DFT results

## Y2LaSi6 (P6/mmm)
HSE06 hybrid DFT results
remark: doubtful: it includes the strain energy of another functional's geometry
ΔHf: -0.58 eV per atom

## AuHfNbTa (No. 216)
r2SCAN meta-GGA results
ΔHf: -0.07 eV per atom

## Cd2MnI6 (P-31m)
rVV10 results
ΔHf: -0.85 eV per atom

## Ca2LaNbO6 (No. 146)
r2SCAN+rVV10 results
ΔHf: -3.35 eV per atom

## As3B4P (No. 8)
r2SCAN meta-GGA results
ΔHf: -0.18 eV per atom

## AlAs6In5 (No. 162)
PBEsol+D3(BJ) results
ΔHf: -0.04 eV per atom

## C3Si2Zr (No. 44)
rSCAN results
remark: doubtful: it includes the strain energy of another functional's geometry
ΔHf: -0.17 eV per atom

## As3C2Cu (No. 63)
HSE06+D3(BJ) results
ΔHf: 1.06 eV per atom

## AsGe5Nb3 (No. 5)
HSE06 hybrid DFT results
ΔHf: -0.41 eV per atom

## PdNi2Al3 (P4/mmm)
OFR2 results
ΔHf: -0.72 eV per atom

## LiZnPSe4 (I-4)
MACE-MPA-0 (machine-learned potential) results
ΔHf: -0.51 eV per atom

## ordered Ta0.5Nb1.5Ni (No. 42)
DFT-LDA results
remark: doubtful: it includes the strain energy of another functional's geometry
ΔHf: -0.18 eV per atom